Simulation summary

amorphous (In$_2$O$_3$)$_{0.72}$(Ga$_2$O$_3$)$_{0.28}$ / r²SCAN with HSE06's shift (remark: a learned potential made the glass) / real part of the refractive index at 633 nm: 2.076
amorphous 23.5In$_2$O$_3$·43.2SnO$_2$·33.3ZnO / r²SCAN with HSE06's shift (remark: a learned potential made the glass) / real part of the refractive index at 633 nm: 2.116
amorphous 52.4Ga$_2$O$_3$·38.1In$_2$O$_3$·9.5GeO$_2$ / r²SCAN with HSE06's shift (remark: a learned potential made the glass) / real part of the refractive index at 633 nm: 1.989
amorphous Zn73Sn22In5 oxide / r²SCAN with HSE06's shift (remark: a learned potential made the glass) / real part of the refractive index at 633 nm: 2.076
amorphous In77Si23 oxide / r²SCAN with HSE06's shift (remark: a learned potential made the glass) / real part of the refractive index at 633 nm: 1.957
amorphous 59.8SnO$_2$·22.7ZnO·14.4HfO$_2$·3.1Ga$_2$O$_3$ / r²SCAN with HSE06's shift (remark: a learned potential made the glass) / real part of the refractive index at 633 nm: 2.052
amorphous Si36H26N22C16 at 2.189 g/cm³ / r²SCAN with HSE06's shift (remark: a learned potential made the glass; this method failed a lab check: refractive index) / real part of the refractive index at 633 nm: 2.060
amorphous 74ZnO·26SnO$_2$ / r²SCAN with HSE06's shift (remark: a learned potential made the glass) / real part of the refractive index at 633 nm: 2.091
amorphous 70.9In$_2$O$_3$·20.5SnO$_2$·8.5SiO$_2$ / r²SCAN with HSE06's shift (remark: a learned potential made the glass) / real part of the refractive index at 633 nm: 2.108
amorphous 41ZnO·30SnO$_2$·29SiO$_2$ / r²SCAN with HSE06's shift (remark: a learned potential made the glass) / real part of the refractive index at 633 nm: 1.849
amorphous Zn55Ga26Sn19 oxide / r²SCAN with HSE06's shift (remark: a learned potential made the glass) / real part of the refractive index at 633 nm: 2.012
amorphous In88Zn12 oxide / r²SCAN with HSE06's shift (remark: a learned potential made the glass) / real part of the refractive index at 633 nm: 2.181
amorphous 72.3In$_2$O$_3$·21.4ZnO·6.2Al$_2$O$_3$ / r²SCAN with HSE06's shift (remark: a learned potential made the glass) / real part of the refractive index at 633 nm: 2.126
amorphous 64ZnO·19SnO$_2$·17SiO$_2$ / r²SCAN with HSE06's shift (remark: a learned potential made the glass) / real part of the refractive index at 633 nm: 1.924
amorphous 28.1Ga$_2$O$_3$·28.1In$_2$O$_3$·43.8ZnO / r²SCAN with HSE06's shift (remark: a learned potential made the glass) / real part of the refractive index at 633 nm: 2.029
amorphous 52.6SnO$_2$·30.4ZnO·10.5In$_2$O$_3$·6.4Ga$_2$O$_3$ / r²SCAN with HSE06's shift (remark: a learned potential made the glass) / real part of the refractive index at 633 nm: 2.064
amorphous 42.6B$_2$O$_3$·36.1SiO$_2$·14.8Al$_2$O$_3$·6.6La$_2$O$_3$ / r²SCAN with HSE06's shift (remark: a learned potential made the glass) / real part of the refractive index at 633 nm: 1.531
amorphous Si (density 2.075 g/cm³) / r²SCAN with HSE06's shift (remark: a learned potential made the glass; this method failed a lab check: refractive index) / real part of the refractive index at 633 nm: 4.254
amorphous 53.8SnO$_2$·29GeO$_2$·7.5Ga$_2$O$_3$·9.7HfO$_2$ / r²SCAN with HSE06's shift (remark: a learned potential made the glass) / real part of the refractive index at 633 nm: 1.981
amorphous 31In$_2$O$_3$·53.8ZnO·6.9Ga$_2$O$_3$·8.3GeO$_2$ / r²SCAN with HSE06's shift (remark: a learned potential made the glass) / real part of the refractive index at 633 nm: 2.087
amorphous Si$_{37}$B$_{52}$H$_{11}$ (density 2.140 g/cm³) / r²SCAN with HSE06's shift (remark: a learned potential made the glass; this method failed a lab check: refractive index) / real part of the refractive index at 633 nm: 3.719
amorphous 76.3ZnO·20.6SnO$_2$·3.1Ga$_2$O$_3$ / r²SCAN with HSE06's shift (remark: a learned potential made the glass) / real part of the refractive index at 633 nm: 2.061
amorphous 88.9ZnO·11.1In$_2$O$_3$ / r²SCAN with HSE06's shift (remark: a learned potential made the glass) / real part of the refractive index at 633 nm: 2.147
amorphous 43.7SnO$_2$·41.4ZnO·14.9In$_2$O$_3$ / r²SCAN with HSE06's shift (remark: a learned potential made the glass) / real part of the refractive index at 633 nm: 2.107